Simulation summary

amorphous Hf2Si2O5N2, reaction Hf-N + HCl → Hf-Cl + H-N of one molecule with one Hf-N bond, at one 2.12 Å bond picked for a low transition state, with the attacked Hf bonded to 3 O and 2 N, and the leaving N to 1 Si and 2 Hf at angles of 99° and 135° to the bond; r2SCAN+rVV10 (remark: a learned potential made the glass; the attacked bond doesn't fully break); zero-point correction to the transition-state energy (relative to the free gas and the empty glass): 0.00 eV; zero-point correction to the reaction energy (from the free gas and the empty glass): 0.15 eV
interstitial H near the nitrided SiO<sub>2</sub>/4H-SiC(11-20) interface, host a-SiO<sub>2</sub>, depth from interface 1: 2.1 Å, bonded neighbors: 1 N at q = +1, 1 Si at q = -1; TASK (remark: one site in one model; a metastable level in HSE06; its rebonding leaves an atom further out short of a bond; the same calculation in HSE06 missed its lab check); transition level above valence band of 4H-SiC (0/-1): 1.53 eV
MgSiO<sub>3</sub> glass, reaction Si-O + HBr → Si-Br + H-O of one molecule with one Si-O bond, attack on Si with 4 O ligands, at one bond of length 1.64 Å selected for a low TS, leaving O attached to 1 Si and 2 Mg at 116° and 134° relative to the bond; PBE0-D3(BJ) on r2SCAN+rVV10 geometries (remark: a learned potential made the glass); calculated gap of the cell at Γ (before the molecule comes): 6.20 eV; calculated gap of the cell at Γ (with the molecule beside it, before it reacts): 6.26 eV; calculated gap of the cell at Γ (in the product): 6.19 eV
Li/Y co-doped rocksalt ZnO with 25% Li and 25% Y on the cation sites, fully relaxed Zn<sub>24</sub>Li<sub>12</sub>Y<sub>12</sub>O<sub>48</sub> supercell, one special quasi-random structure; r2SCAN+rVV10; mean Bader charge of Zn: 1.29 e; mean Bader charge of Y: 2.16 e; mean Bader charge of Li: 0.90 e; mean Bader charge of O: -1.41 e
amorphous In-Ga-O with In:Ga = 3:1, O atom (bonded to 2 In and 1 Ga; 3.16 Å from the defect) at interstitial H (charge -1; as H on metal; nearest metals In at 1.8 Å, In at 2.1 Å, In at 2.3 Å, In at 2.8 Å and In at 3.5 Å); r2SCAN (remark: not checked against measurements; a learned potential made the glass; usually not the lowest form at this charge; without the cell's charged background, about 0.2 eV higher per unit of positive charge; with the core hole its sign may differ); initial-state O 1s binding-energy shift (relative to its element's mean in the defect-free film): -0.03 eV; initial-state O 1s binding-energy shift (relative to the same atom without the defect): 0.03 eV
an extra Re atom in amorphous Ni55W45, relaxed from the largest voids, mean over sites; PBEsol on r2SCAN geometries (remark: not checked against measurements; a learned potential made the glass); solution energy (against bulk Re): 0.22 eV
gas-phase dissociative electron attachment e⁻ + TeH(OtBu) → Te(OtBu)⁻ + H; ωB97M-V//ωB97X-D3(BJ) (remark: not checked against measurements); thermochemical threshold energy at 0 K: 0.74 eV
Hf<sub>0.5</sub>Zr<sub>0.5</sub>O<sub>2</sub>:Ce (Pca2₁, Ce on 12.5% of cation sites), lattice-matched to the polar phase's (001) plane under 0% biaxial strain, own minimum-energy orientation, cation disorder from a single Hf<sub>14</sub>Zr<sub>14</sub>Ce<sub>4</sub>O<sub>64</sub> SQS; PBEsol (remark: not checked against measurements); energy relative to the polar Pca21 film: 0.0 meV per formula unit
α-cristobalite SiO2(101) with 4.9 single silanols per nm², band of the Ta-O stretch of OH bonded to Ta (the lower in wavenumber of 2 such; one mode per cell) at the reacting site before the step Ta-O-H* + HfCl4 → Ta-O-HfCl3* + HCl (earlier: TaCl5 binds at O-H and loses Cl as HCl, then H2O replaces the grafted group's Cl with OH, releasing HCl (four times)), 1.6 nm² cell; PBEsol (remark: such values missed their lab check in r2SCAN+rVV10); harmonic wavenumber: 577 cm-1
tetragonal strontium titanium trioxide, Os<sub>Ti</sub> defect, charge -1, spin 1/2, about C4h symmetry, nucleus: Os with 6 O at 1.99 to 2.02 Å, part of the defect and with the most spin; HSE06 (remark: transition-metal guests' couplings missed their lab check; some of the distortion may be the host's own; the orbital term is left out, and may be large; the isotropic part lacks core polarization; in a test radical the isotropic part was over 25% off the all-electron value); axial ¹⁸⁹Os hyperfine coupling b (A∥ = a + 2b): -74.4 MHz
bare C54-TiSi2(001), surface Ti atom (bonded to 8 Si, and to Si of the adsorbate; level with the adsorbate-free surface's top heavy atom; one of 2 alike) beside reacted SiCl2 (split into Si (on Si and Ti) and 2 × Cl (on Ti)), coverage 0.64 per nm²; RPBE ΔSCF on r2SCAN+rVV10 geometries (remark: its lab check passed, but had no case like this; the thin slab distorts; the surface is metastable, as it has a lower form; its calibration, in a metal, may not carry over; other products may be lower); core-level Ti 2p3/2 binding energy (from the Fermi level, calibrated to one measured line): 453.89 eV
OH⁻-mediated In–O bond scission in the In<sub>2</sub>O<sub>3</sub> model cluster InCl<sub>2</sub>(H<sub>2</sub>O)-OIn(OH)<sub>2</sub>(H<sub>2</sub>O) in water, reactants plus 3 explicit H2O, etchant conc. 1 M, hydrolysis route; LC-ωPBE-D3(BJ)/SMD//B3LYP-D4 (remark: this method missed its lab check; the metal has fewer neighbors than in many solids, so may react far more easily than its film; the metal may hold too few waters; ωB97M-V's barriers on metals are below measured ones; forms with a further bridge, which can be much lower, were left out); Gibbs energy barrier at 25 °C (largest rise from the reactants or any minimum reached first): 24.9 kJ/mol; log10 of the Eyring rate per bond in s⁻¹ (25 °C, 1 mol/L of etchant): 8.4